| crystal | symmetry | case | theory | remark | result |
|---|---|---|---|---|---|
| Cl-terminated Si(100)-(2×1) (one Cl per dimer atom) | - | reacted SiH2I2 (split into ClH2ISi (with Cl from the slab, with no bond to the surface) and I (on Si)), θ = 0.85 nm⁻² | r²SCAN on r²SCAN+rVV10 geometries | other products may be lower | shift of the vacuum level by the adsorbate (relative to the adsorbate-free surface) -0.23 eV |
| Si(001)-2x1:Cl | - | reaction SiH2(g) + Cl* → SiH2Cl* (insertion in a surface bond) at a surface Ge atom next to Si, cell cross-section 2.36 nm² parallel to the surface | transition-state theory on RPBE//r²SCAN+rVV10 | not checked against measurements; a higher saddle may lie on the way; a lower path may exist; a structure isn't fully relaxed | log10 of the rate of crossing the barrier in s⁻¹ (from the gas at 1 Torr, per free site, 600 °C) 1.6; log10 of the rate of crossing the barrier in s⁻¹ (from the gas at 1 Torr, per free site, 800 °C) 1.7; log10 of the rate of crossing the barrier in s⁻¹ (from the gas at 1 Torr, per free site, 1000 °C) 1.8 |
| α-quartz silica | - | Ge_Si-P_Si pair, charge 0, spin 1/2, about C1 symmetry, nucleus: O with 1 Si at 1.60 Å and 1 Ge at 1.78 Å, 1.78 Å from the atom with the most spin, the higher in isotropic coupling's size of 2 such | hybrid DFT (HSE06) | this charge is never the stable one | net p spin on the atom (in its PAW sphere) 0.025 electrons |
| reaction Mo(NH2)Cp2* → Mo(NH2)(Cp)* + (Cp)* on Mo/N-terminated β-Mo2N(001) | - | - | RPBE//rev-vdW-DF2 | - | activation barrier from the adsorbed reactant 0.73 eV |
| O at the Cu(111)/N-terminated wurtzite AlN(000-1) coincidence interface | - | minimum-energy interstitial site, 1 solute atom/0.72 nm², supercell matching 13:9 surface cells, rotation θ = 13.9°, ε(AlN) = -2.2%, -2.2% | DFT (r2SCAN) | not checked against measurements; an idealized interface, with no sites tried inside the AlN; a lower, rearranged form isn't counted | segregation energy from an interstitial site in bulk Cu (negative if bound) -0.96 eV |
| uncovered Cu(111) compared with a SiOCH surrogate, methylated amorphous SiO2 carrying 2.8 Si-bound CH3 and 1.4 OH per nm² | - | initial uptake of (ethylcyclopentadienyl)(pyrrolyl)ruthenium with no inhibitor, P_prec = 10 Pa | transition-state theory on r²SCAN+rVV10 (no better than guessing on published processes) | this method missed its lab check on sticking probabilities; first steps on ideal surfaces, not a film's selectivity; one patch of a glass that a learned potential made; the slab may have a lower form; this approach missed its lab check on selectivity; uptake on Cu(111) may be too high | log10 of the uptake rate on Cu(111) over that on SiOCH (150 °C) 13.9; log10 of the uptake rate on Cu(111) over that on SiOCH (350 °C) 6.5 |
| a-SiO_x with x = 1.5 (simulation cell: Si44O66) | - | one H2O molecule, in the ring of 7 Si and 6 O forming one cell's limiting constriction, whose centre lies 1.92 Å from the nearest atom of the undistorted network, shortest contact 1.60 Å for H···O | PBE0-D3(BJ) on r²SCAN+rVV10 geometries | not checked against measurements; the glass is a bond-switching model | barrier to permeation (highest point of the easiest path through the glass, relative to the free gas) 0.30 eV; barrier to diffusion (highest point of the easiest path through the glass, relative to the lowest site) 0.85 eV |
| SiO2 on Si0.75Ge0.25(001) strained to Si | - | Si dangling bond (backed by two Si and one Ge, a centre of the Pb family) near the interface, 0.9 Å into the Si0.75Ge0.25 from interface 1, total charge +1, reaction: Si-H + H in a bond of the channel → bare Si + H2 | HSE06 + transition-state theory with a kT/h prefactor | one path at one site in one model; this method missed its lab check | log10 of the zero-point-corrected reverse rate per second (at 125 °C) 5.6; log10 of the zero-point-corrected reverse rate per second (at 400 °C) 8.8 |
| ZnO (zinc oxide) | P63mc, no. 186 | wurtzite-type, sheared along [11-2-3] on (11-22) with the remaining stresses relaxed to zero | DFT (r2SCAN) | on a coarse k-mesh that may miss the band edges | band gap (at r2SCAN's highest stress) 1.27 eV |
| the gas-phase dissociation SnF(OH)2⁺ → SnF(OH) + OH⁺ | - | - | ωB97M-V//ωB97X-D3(BJ) | not checked against measurements | dissociation energy at 0 K 5.92 eV |
| GaAs(110) with one OH adsorbed at each top-layer Ga site and one H at each top-layer As site | - | C atom (in C6H18HfN3; bonded to 3 H and N; one of 6 alike) of the adsorbed product of the step O-H* + Hf(NMe2)4 → O-Hf(NMe2)3* + HNMe2, θ = 0.74 nm⁻² | r²SCAN on r²SCAN+rVV10 geometries | the surface is metastable, as it has a lower form; the product may have lower forms | Bader charge of C (ground state) 0.39 e; Bader charge of C (with the core hole, counting its charge) -0.75 e; adsorbate's gain of Bader electrons with the core hole (which overstates the charge transfer) 0.10; range of the initial-state C 1s shifts over the like atoms (highest less lowest) 0.30 eV |
| AlN (aluminum nitride) | F-43m, no. 216 | (111) intrinsic stacking fault | HSE06 on r²SCAN geometries | - | step in an electron's potential energy across the fault (going towards the cation face) 0.497 eV |
| Pca21-phase ZrO2 doped with 3.12% La and 3.12% Gd (cation-site basis) and containing 1.56% compensating O vacancies (O-site basis) | - | stress-free, one Zr30LaGdO63 SQS, monodomain, 1 = long axis, 3 = polarization direction with fluorite as the nonpolar reference | hybrid DFT (HSE06) | not checked against measurements | elastic constant C11 331 GPa; elastic constant C22 372 GPa; elastic constant C33 373 GPa; elastic constant C23 121 GPa; elastic constant C13 98 GPa; elastic constant C12 127 GPa |
| TaC (tantalum carbide) | Fm-3m, no. 225 | Mo solute, rich conditions defined by equilibrium with the elemental solids or by vacancy formation energies falling to zero, other intermetallic or compound phases disregarded | PBEsol on r²SCAN geometries | not checked against measurements | equilibrium activation energy of diffusion as an interstitial, from its most stable site (Ta-rich) 10.78 eV; equilibrium activation energy of diffusion as an interstitial, from its most stable site (C-rich) 11.21 eV |
| (2,4-dimethylpentadienyl)(ethylcyclopentadienyl)ruthenium adsorbed on β-Si3N4(0001) with 6.0 F and 6.0 NH per nm² | - | molecularly adsorbed at 0.67 per nm² | ωB97M-V//r²SCAN+rVV10 | not checked against measurements | adsorption energy (negative if bound) -0.75 eV |
| amorphous In-Ga oxide (In:Ga = 1:1) | - | O atom (neighbours In at 2.17 Å (which has 5 O), In at 2.18 Å (4 O), In at 2.25 Å (6 O), In at 2.51 Å (6 O); 2.57 Å from the defect) at an O vacancy holding one H (charge +1; as H on metal; the missing O was bonded to 3 In; nearest metals In at 2.0 Å, In at 2.1 Å, In at 2.5 Å, Ga at 3.2 Å and In at 3.5 Å) | DFT (r2SCAN) | such values missed their lab check; a learned potential made the glass | quadrupole coupling C_Q of ¹⁷O 3.02 MHz; field-gradient asymmetry η 0.70 |
| Ge on Ga's site with added H near the interface of amorphous SiO2 on amorphous InGaZnO4 (model 2) | - | 4.1 Å into the amorphous InGaZnO4 from interface 1 | hybrid DFT (HSE06) | one site in one model | net spin moment (charge state +2) 0.00 μB |
| monoclinic hafnium oxide | P21/c, no. 14 | H_i-N_i pair, μ_tot(q = +1) = 1 μB, μ_tot(q = 0) = 0 μB, q = 0 in a metastable atomic configuration | DFT (r2SCAN) | one charge is never the lowest (negative U); such energies were too low in their lab check | vertical emission energy if radiative (electron capture at charge +1) 1.76 eV; vertical photoionization energy (electron release from charge 0) 4.40 eV |
| surface dissociation step N2(ad) → 2 N(ad) on rhodium(111) with a pre-existing nitrogen coverage of 6.0 atoms per nm² | - | 1.01 nm² of surface per periodic cell | RPBE//rev-vdW-DF2 | the layer has a lower arrangement that the search missed | activation barrier from the adsorbed reactant 3.36 eV; energy of the transition state relative to the gas-phase reactant 3.28 eV; energy of the transition state less that on the clean surface, both relative to the gas 0.90 eV |
| a-InGaZnO (In:Ga:Zn = 4:2:3) | - | O atom (bonded to 2 In and 1 Ga; to 3 In and 1 Ga without the defect; 3.75 Å from the defect) at interstitial H (charge -1; as a hydroxyl; nearest metals Zn at 2.4 Å, Ga at 2.5 Å, Zn at 3.0 Å, In at 3.2 Å and Ga at 3.3 Å) | HSE06 on r²SCAN geometries | such values missed their lab check; a learned potential made the glass; it may ionize in a larger cell; metals trap two of the electrons, and in HSE06 such forms are almost never as stable as charge +1; includes a lasting rearrangement of the glass | quadrupole coupling C_Q of ¹⁷O 5.25 MHz |
| the gas-phase reaction [ZnFCl]2 → 2 ZnFCl | - | - | PBE0-D3(BJ) | not checked against measurements | dissociation enthalpy at 298 K 127.0 kJ/mol; reaction entropy at 298 K and 1 bar 149 J/(mol K) |
| amorphous Al2O3 surface with an OH density of 7.2 nm⁻² | - | MoO2Cl2 adsorbed on a full inhibitor layer of CF3COOH (bound by CF3COOH + OH* → C2O2F3* + H2O; 3.6 per nm²), less one molecule per cell,, cell footprint 1.11 nm² | r²SCAN+rVV10 | one patch of a glass that a learned potential made; the slab has a lower form | shortest distance from the molecule's O to the surface's H 2.20 Å; shortest distance from the molecule's Mo to the surface's O 2.25 Å; shortest distance from the molecule's O to the surface's Al 1.92 Å; height of the precursor's Mo above the undisturbed layer's top heavy atom -2.1 Å; net Bader charge of the adsorbed molecule -0.11 e |
| Ru(0001) surface with a 1/4 ML p(2×2) oxygen adlayer in hcp hollow sites | - | C atom (bonded to 3 H and O) of intact adsorbed MeOH, θ = 0.99 nm⁻² | r²SCAN on r²SCAN+rVV10 geometries | - | Bader charge of C (ground state) 0.44 e; Bader charge of C (with the core hole, counting its charge) -0.65 e; adsorbate's gain of Bader electrons with the core hole (which overstates the charge transfer) 0.34 |
| gas-phase reaction Mo(CO)5(NMe3) → Mo(CO)4(NMe3) + CO | - | - | PBE0-D3(BJ) | this method missed its lab check | bond dissociation enthalpy at 298 K 154.8 kJ/mol; reaction entropy at 298 K and 1 bar 151 J/(mol K) |
| intermetallic NbIr3 | Pm-3m, no. 221 | - | PBEsol + Boltzmann transport with electron-phonon scattering | the same calculation in r2SCAN missed its lab check on Hall coefficients for a constant mean free path | ordinary weak-field Hall coefficient at 295 K (negative if electron-like) 5.46 ×10⁻¹⁰ m³/C; phonon-limited Hall mobility at 295 K 72 cm²/(V s) |
| the gas-phase oxygen transfer Rh(acac) + N2O → RhO(acac) + N2 | - | acac: acetylacetonate | ωB97M-V//ωB97X-D3(BJ) | this method missed its lab check on activation energies; a ground state's spin is unsure | activation enthalpy at 298 K (from separated reactants, triplet path) 44.7 kJ/mol |
| α-In2Se3 vdW bilayer stacked AcBbA BcCaB with fourfold coordination in the two inner cation planes | - | biaxial strain of +1%, stacking sequence read from the bottom up, capital letters denote anions | optB86b-vdW | not checked against measurements; a layer's own planes slip at some shifts, so it may keep its form only by symmetry | valence band maximum relative to the vacuum above -6.492 eV; conduction band minimum relative to the vacuum above -6.020 eV |
| otherwise H-covered Si(001) with a (2×1) reconstruction | - | reaction SiHCl3(g) → SiHCl2* + Cl* (dissociative adsorption; SiHCl2 goes to the Si atom and Cl to the Ga atom) at the two atoms of one dimer (bare Si and bare Ga), cell cross-section 2.36 nm² parallel to the surface | rev-vdW-DF2//r²SCAN+rVV10 | not checked against measurements | adsorption energy before reaction (negative if bound) -0.41 eV; reaction energy (from the separated reactants to the product) -1.45 eV |
| diffusion of the Si self-interstitial along the Σ9 (221)[1-10] symmetric tilt grain boundary in fluorite CoSi2 | - | - | RPBE | not checked against measurements; a path might leave an antisite behind; the defect's lowest form includes an antisite, and might come apart | migration barrier in the easiest direction minus the bulk's -2.01 eV; migration barrier in the easiest direction minus the bulk's, plus the segregation energy -2.55 eV |
| a shorted capacitor of polar (Pca21) Hf0.5Zr0.5O2 (001) between W(110) electrodes | - | 8 cation planes thick, ordered alloy, bcc W strained to fit the film, abrupt single-domain model, polarization counted from cubic fluorite, with 1/2 O removed and 1/2 F added for each outermost cation at its top interface, polarized away from the top interface | r²SCAN+rVV10 | not checked against measurements; includes any change in the interface's reconstruction | energy change from the stoichiometric interface (relative to O2 and F2 at 0 K, uncorrected) 0.43 eV per O replaced |
| zinc-blende BP | F-43m | Sb on B's site, charge +2 | hybrid DFT (HSE06) | from a small supercell, whose images affect the defect strongly | on-site force constant of Sb (in any direction) 24.9 eV/Å² |
| clean (110) surface of tungsten | - | reaction [C2H5O]* + MoCl5 → Cl* + [C2H5O]MoCl4 at a full inhibitor layer of ethanol (bound by EtOH → C2H5O* + ½ H2; 6.7 per nm²), supercell area 1.48 nm², p_gas = 10 Pa | transition-state theory on rev-vdW-DF2//r²SCAN+rVV10 | not checked against measurements; each molecule is taken to wait as the bound ion; other bonds change too; the separated products may be too high; with estimated vibrations | Arrhenius activation energy of desorption of the gaseous product (400 °C) 1.02 eV; log10 of the rate constant of desorption of the gaseous product in s⁻¹ (400 °C) 12.6 |